First-principles data

Within r2SCANh, Li3Al3Se4S2 [Pna21, orthorhombic] is found to have a computed least direct gap of 4.72 eV and an energy above competing phases of 4 meV/atom.
Within DFT (r2SCAN), NaLuW2O8 [C2/c, monoclinic] is found to have a volume of 12.7 Å³/atom.
Hg7Ga11Ge7P25 [P1, triclinic] was studied in hybrid DFT (HSE06), where its computed band gap equals 1.40 eV.
Ba4Ir4CdTl [Pmmm, orthorhombic] was studied in DFT (r2SCAN), where its formation energy equals -0.22 eV/atom.
Within DFT (r2SCAN), KPrTe2 [R-3m, rhombohedral] is found to have a density of 4.72 g/cm³ and an energy above competing phases of -138 meV/atom.
Within DFT (PBE), Na2SiAs2 [Ibam] is found to have a volume of 24.6 Å³/atom.
TiMnCo2Sb2 [P-4m2, tetragonal] was studied in DFT (PBE), where its volume equals 16.9 Å³/atom.
Gd2CuO4 [I4/mmm, tetragonal] was studied in DFT (r2SCAN), where its density equals 8.22 g/cm³, its energy above competing phases equals -1 meV/atom and its cohesive energy equals 6.20 eV/atom.
Within DFT (PBE), CrAg6Ge6 [P-3m1, trigonal] is found to have a largest atomic moment of 3.54 μB, a magnetisation of 0.00 T, a size of the spin polarisation at Fermi level of 0.0 % and a lead of parallel spins over the best other order of -406 meV per magnetic atom.
Sr3Sm2Zr4F28 [Cm, monoclinic] was studied in PBE0 (remark: 4f levels left out), where its computed least direct gap equals 8.27 eV.
RbCuHgTe2 [I-4m2, tetragonal] was studied in HSEsol, where its computed least direct gap equals 1.17 eV, its density equals 6.75 g/cm³ and its energy above competing phases equals 47 meV/atom.
WNCl2 [Imm2, orthorhombic] was studied in r2SCAN+U+rVV10, where its largest atomic moment equals 0.38 μB, its magnetisation equals 0.00 T and its lead of parallel spins over the best other order equals -35 meV per magnetic atom.
Within r2SCAN with spin-orbit coupling in second variation, Tl2CuFeF6 [I4/mmm, tetragonal] is found to have an anisotropy constant K in r2SCAN of 1.21 MJ/m³, an anisotropy energy per magnetic atom in r2SCAN of 1.123 meV and an orbital moment of the most magnetic atom in r2SCAN of 0.045 μB.
CsNaS3 [Cmc21, orthorhombic] was studied in r2SCAN+rVV10, where its density equals 2.81 g/cm³ and its cohesive energy equals 3.12 eV/atom.
LiNpO3 [Cmcm, orthorhombic] was studied in DFT (r2SCAN), where its net magnetic moment equals 0.00 μB/atom.
Within hybrid DFT (HSE06), SrBeNBr [Cmce, orthorhombic] is found to have a computed least direct gap of 3.17 eV.